Computed values

interstitial C at the Σ5 (310)[001] symmetric tilt grain boundary in fcc Cu, C at one atom per 0.20 nm² of GB, loading along the GB normal at 0 K, no Poisson relaxation, 40-site bicrystal cell, narrowest dimension 3.6 Å, GB separation 12 Å, strain from clean bicrystal length L_0, σ > 0 in tension by r2SCAN -> normal stress (at 0% strain) -3.1 GPa, normal stress (at 3% strain) 2.5 GPa, normal stress (at 6% strain) 7.2 GPa, normal stress (at 9% strain) 11.0 GPa, normal stress (at 12% strain) 12.6 GPa, normal stress (at 15% strain) 14.7 GPa